Simulation summary

compound	system	method	remark	nuclear quadrupole coupling constant C_Q of ¹⁷O [MHz]	EFG tensor asymmetry
amorphous InGaZnO4 quenched at 3 K/ps	O atom (bonded to 1 In, 1 Ga and 2 Zn at 1.83 to 2.13 Å), quenched sample no. 5, free of defects	r2SCAN	such values missed their lab check; a learned potential made the glass; the sign means little, as η is near 1	2.45	0.94